Computed values

Calculations on a hydrogen–gallium defect pair (H(i)–Ga(Al)) in theta-Al2O3 (charge -1, C1 symmetry) with HSE06 at r²SCAN's lattice yield a mean distance from H to 2 Al neighbours (for the defect's H) of 1.617 Å.